First-principles data

compound	space group	case	method	remark	result
copper	Fm-3m	substitutional Si-Si pair on Cu sites, 108-site supercell, 4.40 Å apart, on lattice sites 4.37 Å apart, sharing 2 host neighbours	r2SCAN	this method missed its lab check on indium's pairs in Cu and Ag; may not be converged with the k-mesh	binding energy E_b (positive values indicate an attractive interaction) -0.007 eV
α-quartz SiO2	P3221	Mg on Si's site next to a vacancy of O, charge +1, spin 1/2, about C1 symmetry, nucleus: Mg with 3 O at 1.80 to 1.96 Å, part of the defect, 1.96 Å from the atom with the most spin	r2SCAN on HSE06 geometries	HSE06, which gave the structure, may spread the hole too far	magnesium-25 quadrupole coupling constant eQV_zz/h -34.0 MHz; site spin magnetisation (Voronoi-cell integration) -0.010 electrons